crystal & space group & system & functional & remark & result \\
\hline
Pu4As3P & Pm-3m & +1% biaxial strain in the (001) plane & optB86b-vdW+SOC & - & magnetic moment 2.3 μB/atom \\
Cd2GeSe4 & I-42m & - & PBEsol & - & formation energy -0.4 eV/atom \\
Ti$_{6}$NO & R$\bar{3}$ & - & LDA & - & computed band gap 0.0 eV \\
MoTaCr$_{2}$C$_{4}$ & Pmm2 & Pmm2 configuration, 44% heteroatomic pairs & TM & - & computed band gap 0.0 eV \\
Co$_{3}$Ti$_{2}$Si & P6$_{3}$/mmc & - & r²SCAN & - & formation energy -0.5 eV/atom \\
TiAl7 & Fm-3m & +2% biaxial strain in the (001) plane & HSE06 & - & density of states within about 0.2 eV of the Fermi level 0.540 states/eV per atom; energy relative to the unstrained cell 3.262 meV/atom; mean in-plane stress, positive in tension 2.215 GPa \\
Mo$_{2}$W$_{2}$SeTe$_{7}$ & P3m1 & uniaxially strained by +1% along [1$\bar{1}$00] & LDA & doubtful: the gap is so narrow that the bands may be inverted & electron effective mass 0.76 m_e \\
HgCa$_{3}$O & Pm$\bar{3}$m & - & LDA & - & density of states within about 0.2 eV of the Fermi level 0.663 states/eV per atom; elastic constant C44 44.92 GPa \\